Simulation summary

PBEsol predicts that the (001) surface of FeB-type titanium monosilicide (film 9.9 angstroms in thickness) has an E_surf of 2.70 J/m^2.

PET-OMat-S+D3(BJ) (machine-learned potential) gives the (110) surface of ZnSe (zinc selenide) (film 12.0 angstroms in thickness) an E_surf of 0.55 J/m^2. In experiments on it, the surface energy is 0.6 J/m² ((110) face, fracture energy, fracture experiments).

SevenNet-0 (machine-learned potential) gives the (11-20) surface of ordered InP₀.₅Sb₀.₅ in No. 160 (film 6.7 angstroms in thickness) an E_surf of 0.34 J/m^2.

PET-OMat-S (machine-learned potential) predicts that the (100) surface of Ni₂InSb in No. 31 (film 5.7 angstroms in thickness) has an E_surf of 1.05 J/m^2.

PET-MAD-S 1.6 (machine-learned potential) predicts that the (010) surface of ordered Ba₀.₅Sr₀.₅Mg in No. 8 (film 4.1 angstroms in thickness) has an E_surf of 0.49 J/m^2.

PBE gives the (11-20) surface of AlBN2 in P3m1 (7.2 Å film) an E_surf of 0.94 J/m^2.

LDA predicts that the (101) surface of rutile (titanium dioxide) (film 5.0 angstroms in thickness) (remark: doubtful: it includes the strain energy of another functional's geometry) has an E_surf of 1.24 J/m^2. Experimentally, TiO2 (rutile, P42/mnm) has a mean surface energy of 2.2 J/m² (calorimetry).

PBEsol gives the (100) surface of InAl₂SbAs₂ in No. 44 (film 4.2 angstroms in thickness) an E_surf of 0.54 J/m^2.

WC gives the (11-20) surface of ordered Cd₀.₅Zn₀.₅Te in No. 156 (film 11.3 angstroms in thickness) (remark: doubtful: it includes the strain energy of another functional's geometry) an E_surf of 0.24 J/m^2.

PBEsol predicts that the (100) surface of SrSnN₂ in No. 129 (film 8.0 angstroms in thickness) (remark: doubtful: it includes the strain energy of another functional's geometry) has an E_surf of 0.92 J/m^2.

PET-OMat-S (machine-learned potential) gives the (11-20) surface of MgHgZnTe₃ in No. 156 (film 6.7 angstroms in thickness) an E_surf of 0.21 J/m^2.

MACE-MPA-0 (machine-learned potential) predicts that the (11-20) surface of SbPbAsO₆ in No. 149 (film 10.4 angstroms in thickness) has an E_surf of 0.70 J/m^2.

PBEsol predicts that the (110) surface of ThPdSn in No. 216 (film 7.1 angstroms in thickness) has an E_surf of 1.48 J/m^2.

LDA gives the (001) surface of rutile vanadium dioxide (film 5.7 angstroms in thickness) (remark: doubtful: it includes the strain energy of another functional's geometry) an E_surf of 1.56 J/m^2.

PET-MAD-S 1.6 (machine-learned potential) gives the (111) surface of fcc scandium (film 5.4 angstroms in thickness) an E_surf of 1.29 J/m^2.

PBE+D3(BJ) predicts that the (010) surface of ordered CuCl₀.₅I₀.₅ in No. 26 (film 14.0 angstroms in thickness) (remark: doubtful: it includes the strain energy of another functional's geometry) has an E_surf of 0.03 J/m^2.